| crystal | space group | system | theory | spin population summed over all La atoms [electrons] | spin population summed over all Ni atoms [electrons] | spin population summed over all O atoms [electrons] |
|---|---|---|---|---|---|---|
| hexagonal lanthanum oxide | P-3m1 | point defect Ni_La, charge 0, spin 3/2, about C3v symmetry | HSE06 | 0.02 | 2.08 | 0.90 |